crystal, space group, case, method, remark, result
rocksaline MgN2W, -, -, r²SCAN, -, energy relative to competing phases -198 meV/atom
hexagonal Cu3GaO6Sc2, "P63/mcm, #193", -, r²SCAN, -, volume 12.1 Å3/atom
monoclinic BiInO6Sn4Zn6, "Pm, #6", (100) facet, RPBE, relaxed again to an a axis 7% longer than its try's, RPBE adsorption energy of OH 0.69 eV
tetragonal GeIn2N4Zn, "I-4, #82", -, r²SCAN+rVV10, -, K0 164 GPa